Q: What does DFT-LDA give for the K2NaCrF6 (110) surface (Fm-3m, No. 225) (8.8 Å slab)?
A: The E_vac − E_VBM is 4.60 eV.

Task: estimate the GGA-PBEsol result for the Sr5N2S2 (010) surface (C2/m, No. 12) (7.3 Å slab).
Answer: E_vac − E_VBM 2.97 eV

Q: What does GGA-PBEsol give for the SnSi3C2Ge2 (11-20) surface (P3m1, No. 156) (7.2 Å slab)?
A: The E_vac − E_VBM is 4.77 eV.

Q: What does HSE12s give for the K2W2O7 (010) surface (P2_1/c, No. 14) (13.7 Å slab)?
A: The E_vac − E_VBM is 6.70 eV.

Task: estimate the GGA-PBEsol result for the Ba5Se4Te (100) surface (Immm, No. 71) (7.0 Å slab).
Answer: E_vac − E_VBM 3.58 eV

Q: What does vdW-DF2 give for the La2PdO2 (100) surface (I4/mmm, No. 139) (7.9 Å slab)?
A: The E_vac − E_VBM is 3.14 eV.

Q: What does DFT-LDA give for the YHOS (010) surface (P2_1/m, No. 11) (5.8 Å slab)?
A: The E_vac − E_VBM is 4.98 eV.

Q: What does HISS give for the Hg2ZnO3 (100) surface (Cmc2_1, No. 36) (15.8 Å slab)?
A: The E_vac − E_VBM is 6.30 eV.

Task: estimate the GGA-PBEsol result for the Ca2CrNbO6 (010) surface (P2_1/c, No. 14) (8.2 Å slab) (remark: not the ground state).
Answer: E_vac − E_VBM 4.11 eV

Task: estimate the HSE06@PBE result for the LaLuO3 (11-20) surface (P3m1, No. 156) (5.6 Å slab).
Answer: E_vac − E_VBM 5.33 eV

Task: estimate the BLYP result for the Al2Se3 (110) surface (Imm2, No. 44) (7.3 Å slab).
Answer: E_vac − E_VBM 5.98 eV

Task: estimate the HSE result for the (10-10) surface of CsMgBr3 (P63/mmc) (13.1 Å film).
Answer: E_vac − E_VBM 6.56 eV

Task: estimate the HSE06+D3(BJ) result for an atomically thin sheet of Nb2Sn3S7Se3 (Cm, No. 8) (layer count 1) (remark: doubtful: this k-mesh is coarse for a metal).
Answer: E_vac − E_VBM 5.83 eV

Q: What does HISS give for the (11-20) surface of GaAl3P2As2 (P3m1) (5.9 Å film)?
A: The E_vac − E_VBM is 6.27 eV.

Task: estimate the r²SCAN result for the Cs2Rb2OAt2 (100) surface (I4/mmm, No. 139) (14.2 Å slab).
Answer: E_vac − E_VBM 2.69 eV

Q: What does DFT-LDA give for an atomically thin sheet of BiSeBr (remark: doubtful)?
A: The E_vac − E_VBM is 6.29 eV.

Task: estimate the HSE06+D3 result for an atomically thin sheet of SbAsTe3 (Pnma, No. 62) (layer count 1).
Answer: E_vac − E_VBM 5.03 eV

Task: estimate the HSE12 result for an atomically thin sheet of AlB3N2P2 (Cm, No. 8) (2 ML) (remark: doubtful).
Answer: E_vac − E_VBM 6.18 eV

Task: estimate the HSE result for the LaPTe (010) surface (Pnma, No. 62) (8.0 Å slab).
Answer: E_vac − E_VBM 4.71 eV

Q: What does GGA-PBEsol give for the InGaAl2O6 (001) surface (C2/c, No. 15) (7.8 Å slab)?
A: The E_vac − E_VBM is 6.68 eV.

Task: estimate the r²SCAN result for the MgCd4SeTe4 (010) surface (Cm, No. 8) (6.8 Å slab).
Answer: E_vac − E_VBM 5.67 eV

Task: estimate the DFT-LDA result for the Sn4GeTe5 (11-20) surface (R-3m, No. 166) (4.4 Å slab).
Answer: E_vac − E_VBM 4.61 eV

Q: What does HSEsol give for the chalcopyrite CuGaSe2 (110) surface (5.9 Å slab)?
A: The E_vac − E_VBM is 6.08 eV.

Task: estimate the r²SCAN result for the AgInHfS3 (110) surface (Cmcm, No. 63) (3.5 Å slab).
Answer: E_vac − E_VBM 4.73 eV

Q: What does r²SCAN give for the LuTlS2 (11-20) surface (R-3m, No. 166) (5.8 Å slab)?
A: The E_vac − E_VBM is 4.48 eV.

Task: estimate the GGA-PBEsol result for the Na2HgSnSe4 (100) surface (I-4, No. 82) (6.7 Å slab).
Answer: E_vac − E_VBM 5.92 eV

Task: estimate the HSE result for the Cu2O (100) surface (Cmcm, No. 63) (3.7 Å slab).
Answer: E_vac − E_VBM 5.71 eV
Measurements on Cu2O (Pn-3m) find an ionisation energy of 5.15 eV (photoemission threshold).

Task: estimate the HISS result for a sheet of Sn3GeSSe7 (Cm) (1 layer) (remark: doubtful).
Answer: E_vac − E_VBM 6.72 eV

Q: What does r²SCAN give for the (010) surface of CaPb2Te3 (Immm) (6.4 Å film)?
A: The E_vac − E_VBM is 4.69 eV.

Task: estimate the GGA-PBEsol result for the RbSnCl2I (001) surface (P2_1/m, No. 11) (8.2 Å slab).
Answer: E_vac − E_VBM 5.19 eV

Q: What does r2SCAN+rVV10 give for a sheet of GeSiS3 (P21/c) (2 layers)?
A: The E_vac − E_VBM is 6.06 eV.

Task: estimate the HSEsol+SOC result for the (100) surface of SrB2C2 (P4/mbm) (8.1 Å film).
Answer: E_vac − E_VBM 4.46 eV